{"formula": "Ta₈Mn", "sg": "No. 139", "xc": "DFT-r2SCAN", "volume [A^3/atom]": 17.2}
{"formula": "Ga₃O₃(AsO₄)", "sg": "No. 160", "xc": "derived from AMSET without the carriers' screening of phonons (r2SCAN's bands fitted to HSE06's, with spin-orbit coupling), and from the phonons' Boltzmann equation (r2SCAN)", "peak n-type ZT at 900 K with the lattice thermal conductivity scaled from 300 K": 0.119}
{"formula": "NaTaB₄", "sg": "No. 191", "xc": "DFT-r2SCAN", "crystal density [g/cm3]": 6.68, "formation energy ΔE_cp relative to the most competing phases [meV per atom]": 2, "cohesive energy of the solid [eV per atom]": 6.07, "total DOS at the Fermi energy [per eV per atom]": 0.08}
{"formula": "CaCu₂O₄", "sg": "No. 88", "xc": "r2SCAN's bands fitted to HSE06's (with spin-orbit coupling)", "HSE06 band gap of the underlying bands, including spin–orbit coupling [eV]": 2.25}
{"formula": "CoIn₄", "sg": "No. 229", "xc": "G₀W₀@r2SCAN", "G0W0 quasiparticle lifetime of electrons 2 eV above the Fermi level [fs]": 5.8, "mean free path for inelastic scattering of 2 eV electrons at the G0W0 level [nm]": 6.5, "mean free path for inelastic scattering of 5 eV electrons at the G0W0 level [nm]": 2.9, "hot-hole lifetime at 2 eV (G0W0) [fs]": 5.3, "inelastic scattering length of holes at 2 eV in the G0W0 approximation [nm]": 1.9}
{"formula": "Si₂BP", "sg": "No. 122", "xc": "phonons at Γ and the response to a field (r2SCAN+rVV10)", "static relative permittivity supplied to AMSET": 11.8, "effective polar phonon energy [meV]": 81}
{"formula": "HfZr3C2", "sg": "R-3m", "xc": "DFT-r2SCAN", "E_form [eV per atom]": -0.75}
{"formula": "ZnAlAsS", "sg": "No. 160", "xc": "DD-RSH-CAM with spin-orbit coupling", "theoretical E_g^dir − E_g (DD-RSH-CAM) [eV]": 0.00}